Simulation summary

r²SCAN predicts that HoGa6 (P4/nbm) has a density of 7.33 g/cm³, an energy above competing phases of -8 meV/atom and a states at Fermi level of 0.15 per eV per atom.
r²SCAN predicts that La8Ni16Zn8Al32C (Fmmm) (NM calculation) has a density of 5.29 g/cm³, a cohesive energy of 4.23 eV/atom and a states at Fermi level of 0.318 per eV per atom.
r²SCAN+D4 gives Sb4Te3 (R-3m) a density of 6.37 g/cm³, an energy above competing phases of 2 meV/atom and a states at Fermi level of 0.04 per eV per atom.
r²SCAN+D4 gives AgScP2Se6 (P-31c) a density of 4.67 g/cm³ and an energy above competing phases of -55 meV/atom.